Computed values

Compound  Symmetry  System  Method  Remark  Result
orthorhombic AlB7P8  Imm2  -  PBE+D3(BJ)  doubtful: the gap is so narrow that the bands may be inverted  reciprocal of the direction-averaged inverse hole effective mass 0.436 m0
trigonal MgGe2ZnO4  P3m1  using the MgCd2ZnO4 cell parameters  DFT-PBEsol  -  reciprocal of the direction-averaged inverse hole effective mass 1.453 m0
Al12P6BiSb4As  Cm  -  DFT-PBEsol  -  reciprocal of the direction-averaged inverse hole effective mass 0.224 m0
monoclinic AlB2N3  Cm  -1.2% isotropic strain within the (001) plane  DFT (LDA)  -  reciprocal of the direction-averaged inverse hole effective mass 1.034 m0; strain-induced change in total energy 4.832 meV/atom; mean in-plane stress (negative in compression) -7.160 GPa